rev-vdW-DF2 predicts that the band of the Si-N stretch of NH2 bonded to Si (mixed with the motion of the slab's own bonds; one mode per cell) at the reacting site after the step N-MoF5* + NH3 → N-MoF4(NH2)* + HF (earlier: MoF6 binds at N-H and loses F as HF; one surface proton had also moved) on β-Si3N4(0001) surface terminated with 6.0 NH2 and 6.0 NH per nm² (1.5 nm² surface cell) (remark: such values missed their lab check in r2SCAN+rVV10; the product may have lower forms; less sure, as it couples to atoms that were held) has a harmonic frequency of 821 cm⁻¹.

collision-limit rate theory on ωB97M-V//ωB97X-D3(BJ) gives the gas-phase reaction of ScCl3 with CH3CH(CH3)OH to form Sc(CH3CH(CH3)O)Cl2 by proton transfer and HCl elimination (remark: this method missed its lab check on rates; no saddle was found, and the real rate may be far lower; the pair may be trapped as a complex) an upper bound on log10 k_HPL at 100 °C (k in cm³/molecule/s) of -11.3, an upper bound on log10 k_HPL at 200 °C (k in cm³/molecule/s) of -11.1, an upper bound on log10 k_HPL at 300 °C (k in cm³/molecule/s) of -11.0 and an upper bound on log10 k_HPL at 400 °C (k in cm³/molecule/s) of -10.9.

LDA on r2SCAN+rVV10 geometries predicts that a shorted capacitor of wurtzite Al0.67Sc0.33N (0001) on Ti-ended TiN(111) and under Ru(0001) (8 cation planes thick, ordered alloy with zigzag chains of the rarer cation, rock-salt TiN and hcp Ru strained to fit the film, abrupt single-domain model) (remark: not checked against measurements; the bottom electrode is strained by up to 5.6%) has a Φ_Bn(P↑) − Φ_Bn(P↓), averaged over both interfaces of -0.42 eV and an energy difference between polarization states (up minus down) of -1.53 J m-2.

r²SCAN predicts that a vacancy of O in hexagonal La2O3 in P-3m1 (on the O site with 6 La neighbours at a mean 2.73 Å, net spin 0 μB at charge +2 and 1 μB at charge +1, in a metastable form at charge +2) (remark: the host also self-traps holes; such energies were too low in their lab check) has a vertical transition energy for radiative hole capture, initial charge state +1 of 1.58 eV and a vertical photoionization energy for hole emission from charge state +2 of 3.32 eV.

r²SCAN gives an In atom (bonded to 6 O at 2.08 to 2.51 Å) in amorphous In-Ga mixed oxide with a molar In-to-Ga ratio of 2:1 (undefected host, quenched structure no. 1) (remark: such values missed their lab check, which had only other elements; a learned potential made the glass; the sign means little, as η is near 1) a ¹¹⁵In NMR quadrupolar coupling parameter C_Q of -202 MHz and a η (EFG) of 1.

rev-vdW-DF2 gives an ordered monolayer of the alcohol C4H10O (R-OH → RO* + ½ H2, R = butyl) on bare W(110) (4.04 molecules per nm², 2 per cell) (remark: not checked against measurements) an energy of reaction per attached molecule starting from the unfunctionalised substrate and the gas (negative if downhill) of -1.85 eV, a reaction energy per unit area relative to the uncoated surface and gas-phase molecules (negative = favorable) of -7.5 eV/nm² and a φ (uncoated substrate) of 5.10 eV.

HSE06 on r2SCAN geometries predicts that a Ga atom (neighbours O at 1.87, 1.88 and 1.89 Å; nearest metal Zn at 2.90 Å; 1.75 Å from the defect) with the most spin in its sphere at an O vacancy (charge +1; the missing O was bonded to 2 Ga and 2 Zn; nearest metals Zn at 1.6 Å, Ga at 1.8 Å, Ga at 2.3 Å, Zn at 2.4 Å and Ga at 3.4 Å) in amorphous In-Ga-Zn oxide (In:Ga:Zn = 1:3:2) (remark: a learned potential made the glass; this form is never the stable one in HSE06) has a s-orbital spin population in the atom's PAW sphere of 0.118 electrons, a l = 1 projected spin population in the atom's PAW augmentation sphere of 0.104 electrons and a d-projected spin population within the atomic PAW sphere of 0.008 electrons.

RPBE//r2SCAN+rVV10 gives the etch step (*O)3Si(OH) + HCl(g) → (*O)2SiCl(OH) + *OH (HCl breaking the Si-O back bond) on amorphous SiO2 with 4.1 OH per nm² (at a site where one Si atom starts bonded to O at 1.60, O at 1.63, O at 1.64, O at 1.64 Å, 1.45 nm² cell) (remark: not checked against measurements; one patch of a glass that a learned potential made; one site of one small amorphous model; the surface is metastable, as it has a lower form) an E_ads before reaction (negative = bound) of -0.02 eV, a ΔE_rxn (separated reactants → product) of 0.12 eV and a reaction energy relative to the separated reactants, at the most favorable site found of -0.72 eV.

a collision-limit estimate on ωB97M-V//PBE0-D3(BJ) gives the gas-phase reaction Ru(PhEt)(cod) → Ru(cod) + PhEt (PhEt: ethylbenzene, cod: 1,5-cyclooctadiene) (remark: not checked against measurements; unsure, as CCSD(T) disagrees) an upper limit of log10 k∞ (k∞ in s⁻¹) at 200 °C of -8.1, an upper limit of log10 k∞ (k∞ in s⁻¹) at 300 °C of -3.1 and an upper limit of log10 k∞ (k∞ in s⁻¹) at 400 °C of 0.3.

HSE06-D3(BJ)//r2SCAN+rVV10 predicts that butanethiol adsorbed on hydrogen-passivated Si0.5Ge0.5(100)-(2×1) surface with a single H on every dimer atom (surface cell area 1.22 nm²) (remark: not checked against measurements; one random arrangement of the alloy) has a molecular ΔE_ads (negative for binding) of -0.50 eV.

ωB97M-V/SMD//B3LYP-D4 predicts that the aqueous cleavage of the Ga-Sb bond of Ga(OH)2(H2O)-SbH2 (a cluster model of GaSb) by HCl (3 further explicit waters, etchant at 1 mol/L, its parts already together, a path on which the metal first binds the new group) (remark: this method missed its lab check; includes the metal's uptake of water; the metal may hold too few waters) has a ΔG(separated reactants → reactant complex) at 25 °C of -33.1 kJ mol⁻¹, a G_rel of the 1st TS (forming Ga–Cl bond, 25 °C, zero at separated reactants) of -14.8 kJ mol⁻¹, a free energy of intermediate 1 (bond not yet cleaved, new ligand other than water bound to the metal) at 25 °C with respect to the separated reactants of -51.5 kJ mol⁻¹, a ΔG(TS2, 2 H transfers) vs. separated reactants at 25 °C of 49.6 kJ mol⁻¹, a second-intermediate free energy referenced to the free reactants (bond not yet broken, entering group other than water bonded to the metal, 25 °C) of 9.2 kJ mol⁻¹ and a Gibbs energy of the third transition state relative to the separated reactants (Ga-O forms and Ga-Sb breaks, 25 °C) of 16.1 kJ/mol.

r²SCAN predicts that a Zn atom (bonded to 4 O at 1.94 to 2.05 Å) in amorphous InGaZnO4 of low density (5.24 g/cm³) (defect-free, quenched sample 3) (remark: such values missed their lab check; a learned potential made the glass) has a ⁶⁷Zn quadrupolar coupling constant C_Q of 29.8 MHz and a η (EFG) of 0.48.

PBE0-D3(BJ) on r2SCAN+rVV10 geometries gives the reaction Si-C + H2 → Si-H + H-C of one molecule with one Si-C bond in amorphous SiBCN network in which 8% of the atoms are hydrogen (simulation cell Si28B24N54C8H10) (attack on Si bonded to 3 N and 1 C, at one 1.82 Å bond chosen for a low-energy TS, the leaving C linked to 1 B and 2 Si with angles of 106° and 133° to that bond) (remark: the same calculation in r2SCAN+rVV10 missed its lab check on reaction energies; the glass is a bond-switching model; other bonds change too; this glass's gap and easiest reactions may be those of defects; the attacked bond doesn't fully break; counted from a lower form of the glass) a reaction energy relative to the gas-phase molecule and the pristine glass (negative = exothermic) of 0.27 eV.

B3LYP-D4/C-PCM predicts that the second intermediate in the aqueous oxidation of the Si-H bond of Si(SiH3)(OH)2-H (a cluster model of silicon) by peracetic acid (3 further explicit waters, etchant at 1 mol/L, multistep oxidation; at this point: adduct) has a Si–H distance to the leaving group of 1.479 Å.

r2SCAN+rVV10 gives N-covered Cu(111) at a coverage of 18.2 N atoms/nm², starting from the clean surface (0.66 nm² supercell) (remark: a rebuilt layer, which a real surface needn't reach; from a provisional projection) a ⟨ICOHP⟩ of intact Cu–Cu back bonds, before modification, surface Cu sites taking up 2 added N of -0.84 eV and a mean ICOHP of remaining copper–copper back bonds after the modification at surface Cu attached to 2 added N of -0.50 eV.

PBEsol gives wurtzite AlN with Er on 33.3% of the cation sites (stress-free, one quasi-random Al32Er16N48 cell) a √(C_33^D/ρ) of 6.54 km s⁻¹.